{"compound": "zero-bias MIM junction of FE Hf0.5Zr0.5O2(001) (Pca2_1) with Mo(110) on both sides", "system": "8 cation planes thick, ordered alloy, bcc Mo strained to fit the film, abrupt single-domain model, polarization counted from cubic fluorite, with 1/6 O removed for each outermost cation at its top interface, polarized toward the top interface", "method": "r2SCAN+rVV10", "remark": "not checked against measurements", "shift in the top-electrode electron injection barrier, referenced to the stoichiometric interface [eV]": 0.13}